clean amorphous Al₂O₃ surface, etch step Cl2(g) → Cl (on 1 Al) + Cl (on 1 O), with the surface's Al-O formed (Cl2 breaking its Cl-Cl bond), lateral cell size: 1.11 nm² by r2SCAN+rVV10 (remark: one patch of a glass that a learned potential made) -> scissile Cl–Cl bond length in the transition-state geometry 2.86 Å
amorphous In-Ga-Zn-O (In:Ga:Zn = 2:1:3), In atom (bonded to 5 O; 3.15 Å from the defect) at an O vacancy holding two H (charge 0; as two H on metals; the missing O was bonded to 3 In and 1 Zn; nearest metals In at 2.0 Å, In at 2.1 Å, Zn at 2.5 Å, In at 2.6 Å and Zn at 3.2 Å) by r²SCAN (remark: such values missed their lab check, which had only other elements; a learned potential made the glass) -> C_Q(¹¹⁵In) 184 MHz, EFG tensor asymmetry 0.63
BBr₂CH₃ + Al(CH₃)₃ → BBr(CH₃)₂ + Al(CH₃)₂Br (gas-phase ligand exchange) by transition-state theory with Eckart tunneling on PW6B95-D3(BJ)//ωB97X-D3(BJ) (remark: not checked against measurements; overstated, as the saddle lies below the reactants) -> log10 of the high-pressure-limit rate constant (cm³ molecule⁻¹ s⁻¹) at 100 °C -14.4, log10 of the high-pressure-limit rate constant (cm³ molecule⁻¹ s⁻¹) at 200 °C -14.5, log10 of the high-pressure-limit rate constant (cm³ molecule⁻¹ s⁻¹) at 300 °C -14.6, log10 of the high-pressure-limit rate constant (cm³ molecule⁻¹ s⁻¹) at 400 °C -14.6
S_O near the a-HfO₂/monolayer MoS₂ interface, 1.2 Å into the amorphous HfO2 from interface 1, at a site bonded to 3 Hf, Fermi level at the VBM of monolayer MoS2, against orthorhombic S8 and O2 molecules by HSE06+D3(BJ) (remark: one site in one model; not checked against measurements) -> formation energy of the 0 charge state 2.42 eV
amorphous In-Ga-Zn-O (In:Ga:Zn = 10:1:1), O atom (bonded to 3 In; 2.76 Å from the defect) at interstitial H (charge +1; as a hydroxyl; nearest metals In at 2.7 Å, In at 2.7 Å, In at 2.7 Å, In at 3.2 Å and In at 3.2 Å) by r²SCAN (remark: not checked against measurements; a learned potential made the glass; the structure isn't a minimum in HSE06; without the cell's charged background, about 0.2 eV higher per unit of positive charge; with the core hole its sign may differ) -> O 1s binding energy shift in the initial-state approximation, relative to the O mean in the pristine film -0.68 eV, initial-state ΔBE(O 1s) vs. the same atom without the defect 0.12 eV
In_Hf near the a-HfO₂/a-In₃GaZn₂O₈ interface, within a-HfO₂, 5.7 Å beyond interface 1, first shell of 6 O by HSE06 (remark: one site in one model) -> net spin moment, q = 0 1 Bohr magnetons, shortest bond distance from the In atom, to a neighbouring O, charge state 0 2.081 Å, IAO partial charge on In (charge state 0) 1.16 e, Hirshfeld spin population of the most spin-polarized atom, O, charge state 0 0.82 Bohr magnetons
m-hafnium oxide, pair made of hafnium-site titanium and hafnium-site indium (TiHf–InHf), energetically preferred configuration in each charge state by r²SCAN (remark: the pair may not be bound; not checked against measurements) -> relaxation volume ΔV_rel of the -3 charge state, Fermi energy at the valence band edge 9.6 Å³, relaxation volume (charge state -3, electron reservoir at the CBM) 7.0 Å³
aqueous cleavage of the Si-Si bond of SiF3-SiH2CH3 (a cluster model of carbon-doped silicon) by HF, 3 added explicit waters, c(etchant) = 1 mol/L, along the associative path by ωB97M-V/C-PCM//B3LYP-D4 (remark: this method missed its lab check; the change with temperature is unreliable) -> per-bond log10 TST rate (rate in s⁻¹) for 1 M etchant at T = 80 °C -8.3
OsAl (Pm-3m), V on Os's site by PBEsol on r2SCAN geometries (remark: not checked against measurements) -> solution energy of V relative to bulk V and bulk Os 0.42 eV
amorphous In-Ga oxide (In:Ga = 2:1), O atom (bonded to 4 In at 2.15 to 2.34 Å), defect-free, quenched sample 7 by r2SCAN with semicore states (remark: such values missed their lab check; a learned potential made the glass) -> C_Q (e²qQ/h) of ¹⁷O 1.57 MHz
Nb(CH₃)₃Cl₂* → Nb(CH₂)(CH₃)₂Cl₂* + H* on I-precovered, Si-terminated NbSi₂(101̄2) (5.2 I/nm²), periodic surface cell of 1.53 square nanometres by r2SCAN+rVV10//rev-vdW-DF2 (remark: the same calculation in rev-vdW-DF2 missed its lab check on clean surfaces' barriers; it binds differently on the clean surface) -> transition-state destabilisation relative to the clean surface, both energies referenced to the gas (positive = less stable) 1.75 eV
non-polar orthorhombic (Pbcn) Hf0.5Zr0.5O2 with C on 3.12% of the anion sites and compensating vacancies on 3.12% of the O sites, zero external stress, random alloy modelled by one Hf₁₆Zr₁₆C₂O₆₀ SQS by PBEsol (remark: not checked against measurements) -> ΔE vs. Pca2_1 151.6 meV per formula unit
thermal ALD of Co on Co(0001) from CoCp(CO)2, then HCOOH, doses: 10 Pa for 2 s then 100 Pa for 10 s, with 5 s purges by a mean-field microkinetic model on optB88-vdW//rev-vdW-DF2 (worse than guessing on published processes) (remark: this model missed its lab check; the model has no sink for the precursor's carbon, so any that stays limits growth; no growth of Co, with solid C favoured; that may be false, as this functional puts deposition too far uphill) -> net Co gain per ALD cycle at a substrate temperature of 100 °C 0.00 atoms/nm², net Co gain per ALD cycle at a substrate temperature of 200 °C 0.00 atoms/nm², net Co gain per ALD cycle at a substrate temperature of 300 °C 0.0053 atoms/nm²
4H-SiC with SiO₂ films on its polar faces, C dangling bond (backed by three Si) with added Cl (charge 0; 0.1 Å into the 4H-SiC from the interface at the C face (000-1) of 4H-SiC; nearest its centre are C at 0.9 Å, Cl at 0.9 Å and Si at 2.2 Å) in a stack by PBEsol on HSE06 geometries (remark: atoms' shifts narrowly missed their lab check; one small model of the interface) -> C 1s ΔBE due to the defect (initial state, single atom, r = 3.2 Å from the defect centre) 0.07 eV, O 1s ΔBE due to the defect (initial state, single atom, r = 3.2 Å from the defect centre) -0.17 eV, Si 2p ΔBE due to the defect (initial state, single atom, r = 3.2 Å from the defect centre) -0.15 eV, O 1s ΔBE due to the defect (initial state, single atom, r = 3.3 Å from the defect centre) -0.23 eV, O 1s ΔBE due to the defect (initial state, single atom, r = 3.6 Å from the defect centre) -0.03 eV, change in C 1s binding energy on introducing the defect (initial-state model, 3-atom average at 3.7 Å from the defect centre) 0.05 eV
MoSe₂ (2H polytype, P63/mmc) containing 6.7×10²⁰ Re atoms per cm³ on 4.17% of its Mo lattice sites, bulk layered material, ordered neutral dopants, lattice constants fixed at pristine r2SCAN+rVV10 values, SOC neglected by HSE06 on r2SCAN+rVV10 geometries (remark: this method missed its lab check) -> calculated bandgap shift of the undoped host with the same number of added electrons and a uniform compensating background -0.014 eV
amorphous InGaZnO₄ generated with a cooling rate of 3 K/ps, In atom (bonded to 6 O at 2.07 to 2.35 Å), undefected host, quenched structure no. 6 by LAK on r2SCAN geometries (remark: such values missed their lab check, which had only other elements; a learned potential made the glass) -> C_Q(¹¹⁵In) -239 MHz
La₂O₃ with an amorphous structure, reaction La-O + H2O → La-OH + H-O of one molecule with one La-O bond, local geometry of one site picked for a low-energy final state: 2.39 Å bond from the attacked La (6 O ligands) to the leaving O (bound to 3 La, angles to the bond 105° and 106°) by r2SCAN+rVV10 (remark: a learned potential made the glass; the molecule falls apart with no barrier; the attacked bond doesn't fully break) -> calculated Γ-point band gap of the product supercell 3.83 eV
a-Si₃N₄ with F and NH (rearranged structure), recoil ejection of Si from the surface, PKA: Si with 4 Si–N bonds to the surface, depth from topmost atom: 1.73 Å, E_PKA = 18.44 eV, direction: outward normal, cell: 1.16 nm², temperature: 0 K, one trajectory by r2SCAN molecular dynamics (remark: a learned potential made the glass) -> elevation of Si relative to its starting height at an elapsed time of 51.32 fs 3.52 Å, elevation of Si relative to its starting height at an elapsed time of 67.82 fs 4.03 Å, elevation of Si relative to its starting height at an elapsed time of 90.32 fs 4.52 Å
a single Al adatom at an A step (with a square microfacet), with Bi in every second site of its edge, of Al(111) by r2SCAN+rVV10 (remark: this method missed its lab check on metal adatoms; the adatom is metastable, as it's lower once it enters or rearranges the surface; the added element's arrangement is assumed) -> adatom binding energy at the foot of the step, relative to the free atom (negative if bound) -3.356 eV
4H-silicon carbide, pair made of carbon-site sulfur and antisite carbon on the silicon sublattice (SC–CSi), 4H polytype, charge +1, spin 1/2, on the hexagonal site of C and the quasi-cubic site of Si, about Cs symmetry, nucleus: Si with 4 C at 1.87 to 1.90 Å, 2.63 Å from the atom with the most spin by HSE06 (remark: the isotropic part lacks core polarization) -> eigenvalue of A(²⁹Si) closest to zero -32.9 MHz, ²⁹Si A-tensor principal component of second-largest magnitude -33.9 MHz, largest-magnitude principal component of A(²⁹Si) -39.9 MHz
boron carbide (B₄C) (Cm), interstitial platinum (Ptᵢ), chemical potentials referenced to the elemental phases by r2SCAN with HSE06 band edges (remark: a lower state may be missing; not checked against measurements) -> defect formation energy at mid-gap 6.79 eV, most stable charge state with the Fermi level at midgap 0.00 e
the transition state of the gas-phase ligand exchange SiH3N(CH3)2 + Ga(CH3)3 → SiH2(CH3)(N(CH3)2) + GaH(CH3)2, singlet path by ωB97X-D3(BJ) -> absolute frequency of the imaginary mode 195 cm-1, additional inter-reactant Si–Ga bond distance 2.61 Å, Mayer bond order for the additional inter-reactant Si-Ga bond 0.27, total Hirshfeld charge of the reactant 1 fragment -0.02 e
a Si vacancy with added 4 H near the interface of amorphous SiO2 on amorphous InGaZnO4, 1.8 Å into the amorphous SiO2 from interface 1 by r²SCAN (remark: one site in one model; includes a wider rearrangement of the stack; not checked against measurements) -> passivation energy gain relative to 4 free H atoms (positive = bound), for charge +2 both with and without the added atoms 16.76 eV, passivation energy gain relative to 4 free H atoms (positive = bound), for charge +1 both with and without the added atoms 17.19 eV, passivation energy gain relative to 4 free H atoms (positive = bound), for charge 0 both with and without the added atoms 17.77 eV, binding energy of 4 H relative to free atoms (positive = bound), with the Fermi level at the valence band maximum of amorphous InGaZnO₄ 17.18 eV, energy required to remove 4 H as free atoms, with E_F at the mid-gap of amorphous InGaZnO₄ 17.77 eV
zinc blende AlN with In on 8.33% of the cation sites and La on 8.33% of the cation sites, stress-free, one quasi-random Al40In4La4N48 cell by PBEsol (remark: not checked against measurements) -> energy difference from the wurtzite phase, E − E_wurtzite 43.3 meV per formula unit